Calculated properties

formula	symmetry	system	functional	remark	ZPE-uncorrected E_bind(S_i–vacancy) with attraction taken as positive [eV]	zero-point-corrected vacancy binding energy E_bind of interstitial S (ZPE from r2SCAN, positive when binding is favorable) [eV]
Ni3Si	No. 221	V_Ni–S complex, S with 11 Ni and 1 Si neighbors, one Si leaving its site to form the antisite Si_Ni	PBEsol on rescaled r2SCAN geometries	not checked against measurements; the small cell strains the interstitial, raising its energy	3.64	3.67
WN	No. 221	V_W–S complex, S with 3 W and 3 N neighbors, host N shifted to off-lattice positions	RPBE on rescaled r2SCAN geometries	not checked against measurements; the lowest interstitial has a host atom off its site, which may take a high barrier to reach; in the undisturbed crystal it would dissolve less, bind to vacancies more strongly and perhaps move faster	3.43	3.43
WSi2	I4/mmm	S trapped at a vacancy of W, S next to 5 Si	RPBE on rescaled r2SCAN geometries	not checked against measurements	4.60	4.63
TiSi	Pnma	S trapped at a vacancy of Si, S next to 7 Ti and 2 Si	PBEsol on rescaled r2SCAN geometries	not checked against measurements	5.36	5.38
Al	Fm-3m	S trapped at a vacancy, S next to 9 Al	RPBE on rescaled r2SCAN geometries	not checked against measurements	1.68	1.72